Calculated properties

Within DFT (PBEsol), Cu3AgZn2Si2S8 in P1 is found to have an average electron effective mass of 0.21 m₀.
RbGeF₂Cl in P2₁/m was studied in DFT (PBEsol) (remark: doubtful), where its average electron effective mass equals 1.41 m₀.
Zn₃HgCdS₅ in Pm was studied in DFT (r2SCAN), where its average electron effective mass equals 0.16 m₀.
Within GLLB-SC, ZnHgCdS₃ in C2 is found to have an average electron effective mass of 0.22 m₀.
Within PBEsol+D3, HgHI in P1 is found to have an average electron effective mass of 0.36 m₀.
Au₂Ca₃BaO₄Cl₂ in Pm was studied in DFT (r2SCAN) (remark: doubtful), where its average electron effective mass equals 0.64 m₀.
A sheet of Po2Bi2S in R-3m (2 layers) was studied in DFT (LDA), where its average electron effective mass equals 0.04 m₀.
strontium pyroniobate in C2/m was studied in r2SCAN+D3(BJ) (remark: doubtful), where its average electron effective mass equals 2.26 m₀.
Within LDA (VWN), Al₂Mg₂S₂Se₃ in P3̄m1 is found to have an average electron effective mass of 0.19 m₀.
Within DFT (r2SCAN), Zn₂SrRb₂Se₄ in C2/m is found to have an average electron effective mass of 0.24 m₀.
Within HISS+SOC, Cd₂SePo in I4̄2d is found to have an average electron effective mass of 0.04 m₀.
A 2D sheet of Pt₂SnO₆ in C2/m (2 layers) was studied in r2SCAN+D3(BJ)-ATM (remark: doubtful), where its average electron effective mass equals 1.08 m₀.
Ge₂N₂S in Cmc2₁ was studied in DFT (r2SCAN), where its average electron effective mass equals 0.34 m₀.
Within DFT (r2SCAN), Zn₂SnCs₂Te₄ in C2/m (remark: doubtful) is found to have an average electron effective mass of 0.35 m₀.
YSr₂SbO₆ in R3̄ was studied in vdW-DF2, where its average electron effective mass equals 0.44 m₀.
Cu₃CaSi₃GeO₁₂ in R3̄ was studied in DFT (LDA), where its average electron effective mass equals 4.50 m₀.
Cs₂NH₅ in Cm was studied in DFT (r2SCAN), where its average electron effective mass equals 0.94 m₀.
Within DFT (r2SCAN), InAlGa₁₀Sb₈As₄ in P1 (remark: doubtful: the gap is so narrow that the bands may be inverted) is found to have an average electron effective mass of 0.03 m₀.
Within r2SCAN+SOC, GaB₂P₃ in Imm2 is found to have an average electron effective mass of 0.32 m₀.
Within DFT (r2SCAN), Rh₄Sc₃YTe₄ in P4̄3m is found to have an average electron effective mass of 0.38 m₀.
Within r2SCAN+rVV10, GaCd₂AgSe₄ in I4̄2m is found to have an average electron effective mass of 0.09 m₀.
Within DFT (r2SCAN), CuAg2InTiSe4 in P-42m is found to have an average electron effective mass of 0.74 m₀.
CuAg3Cd2I8 in C2 was studied in GFN1-xTB (tight binding), where its average electron effective mass equals 0.48 m₀.
Na₂FrAsS₄ in I4̄2m was studied in SCAN+rVV10, where its average electron effective mass equals 0.91 m₀.
NaBTiO₄ in I4̄ was studied in HISS, where its average electron effective mass equals 3.13 m₀.
SrBa₇S₈ in P6̄m2 was studied in DFT (r2SCAN), where its average electron effective mass equals 0.59 m₀.
Within DFT (r2SCAN), a 2D sheet of Hf₄S₄TeSe₃ is found to have an average electron effective mass of 0.56 m₀.
silicon monophosphide in R3m was studied in r2SCAN+D3(BJ), where its average electron effective mass equals 0.30 m₀.
Zn₂Be₂MgS₅ in R3m was studied in hybrid DFT (HSE06), where its average electron effective mass equals 0.42 m₀.
A 2D sheet of FeC₆Sn₂N₆ in P3̄ (2 layers) was studied in revTPSS, where its average electron effective mass equals 2.50 m₀.
AlIn₄P₂As₃ in Cm was studied in r2SCAN+D4+SOC, where its average electron effective mass equals 0.06 m₀.
Pb6S5Te in C2/m was studied in OFR2 (remark: doubtful), where its average electron effective mass equals 0.17 m₀.